DFT results

With r²SCAN, we obtain for Sc$_5$RhPt$_2$ [Pbam, #55] an unscreened intraband plasma energy of 2.39 eV, a minimum unscreened plasma energy over polarizations of 2.10 eV, an energy of the lowest-lying plasmon of 12.09 eV, a −ε$_1$/ε$_2$ at 633 nm of 0.07, a solar absorptance of an opaque sample of 46 % and a visible light transmission (VLT) through a 10 nm film of 34 %.

With r²SCAN, we obtain for YZrRh [Pmmn, #59] an unscreened intraband plasma energy of 3.56 eV, a minimum unscreened plasma energy over polarizations of 1.68 eV, an energy of the lowest-lying plasmon of 11.92 eV, a −ε$_1$/ε$_2$ at 633 nm of 0.22, a solar absorptance of an opaque sample of 42 % and a visible light transmission (VLT) through a 10 nm film of 28 %.

Calculations on VRh$_6$Al [P4/mmm, #123] with r²SCAN yield an unscreened intraband plasma energy of 4.76 eV, a minimum unscreened plasma energy over polarizations of 4.65 eV, an energy of the lowest-lying plasmon of 21.76 eV, a −ε$_1$/ε$_2$ at 633 nm of 0.47, a solar absorptance of an opaque sample of 27 % and a visible light transmission (VLT) through a 10 nm film of 8 %.

Calculations on Ni$_2$PtZn [I4/mmm, #139] with r²SCAN yield an unscreened intraband plasma energy of 5.28 eV, a minimum unscreened plasma energy over polarizations of 5.14 eV, a −ε$_1$/ε$_2$ at 633 nm of 0.56, a solar absorptance of an opaque sample of 31 %, a visible light transmission (VLT) through a 10 nm film of 21 % and a hyperbolic spectral bandwidth Δ(ħω) of 0.00 eV.

Calculations on La$_2$Ni$_5$Zn$_5$ [Pmmm, #47] with r²SCAN yield an unscreened intraband plasma energy of 3.96 eV, a minimum unscreened plasma energy over polarizations of 3.32 eV, an energy of the lowest-lying plasmon of 12.50 eV, a −ε$_1$/ε$_2$ at 633 nm of 0.36, a solar absorptance of an opaque sample of 36 % and a visible light transmission (VLT) through a 10 nm film of 28 %.

Calculations on Ca$_2$RuO$_4$ [I4/mmm, #139] with r²SCAN yield an unscreened intraband plasma energy of 2.59 eV, a minimum unscreened plasma energy over polarizations of 0.73 eV, an energy of the lowest-lying plasmon of 1.39 eV, an optical transparency window width ΔE above the plasmon of 0.91 eV, a solar absorptance of an opaque sample of 72 % and a visible light transmission (VLT) through a 10 nm film of 85 %.

With r²SCAN, we obtain for LaCeSi [I4/mmm] an unscreened intraband plasma energy of 2.25 eV, a minimum unscreened plasma energy over polarizations of 1.73 eV, an energy of the lowest-lying plasmon of 12.72 eV, a solar absorptance of an opaque sample of 44 %, a visible light transmission (VLT) through a 10 nm film of 24 % and a hyperbolic spectral bandwidth Δ(ħω) of 0.00 eV.

With r²SCAN, we obtain for La2ScZn3 [P63/mmc] an unscreened intraband plasma energy of 3.05 eV, a minimum unscreened plasma energy over polarizations of 2.46 eV, an energy of the lowest-lying plasmon of 4.49 eV, an optical transparency window width ΔE above the plasmon of 0.00 eV, a −ε$_1$/ε$_2$ at 633 nm of 0.50 and a solar absorptance of an opaque sample of 32 %.